| Compound | Space group | Case | Theory | Result |
|---|---|---|---|---|
| cubic AlNi₂ | Fd3̄m | - | HSE06 | lowest ω_opt(Γ) (< 0 if imaginary) -40.42 cm⁻¹ |
| HfFeNiSi2 | I-4m2 | -2.4% uniaxial strain along [001] | HSE06 | lowest ω_opt(Γ) (< 0 if imaginary) 137.0 cm⁻¹ |
| trigonal ordered Zn₀.₅Hg₀.₅Se₀.₂₅Te₀.₇₅ | P3m1 | - | LDA | lowest ω_opt(Γ) (< 0 if imaginary) 20.95 cm⁻¹ |
| Cd2SnGeP4 | I-4 | - | r2SCAN | lowest ω_opt(Γ) (< 0 if imaginary) 61.94 cm⁻¹ |
| open-framework elemental silicon (Si24) | - | (010)-plane biaxial strain: +1% | LDA | lowest ω_opt(Γ) (< 0 if imaginary) 57.15 cm⁻¹ |
| MgIn2SnO6 | R3 | +1% uniaxial strain along [1-100] | PBEsol | lowest ω_opt(Γ) (< 0 if imaginary) 132.8 cm⁻¹; average high-frequency dielectric constant 4.531; isotropically averaged refractive index n(λ → ∞) 2.129 |
| cubic NbAlMg₂O₆ | Fm3̄m | - | HSE06 | lowest ω_opt(Γ) (< 0 if imaginary) -320.9 cm⁻¹ |
| tetragonal CaS₂ (calcium disulphide) | I4/mcm | - | LDA | lowest ω_opt(Γ) (< 0 if imaginary) 85.85 cm⁻¹ |